Compound & Symmetry & System & Method & Remark & Formation enthalpy [eV] \\
\hline
Y$_{2}$AuIn$_{8}$ & Cmmm & $\mathrm{Au_{Y}}^{×}$, 33-atom cell, chemical potentials of the pure elements & hybrid DFT (HSE06) & doubtful: it includes the strain energy of another functional's geometry & 2.1 \\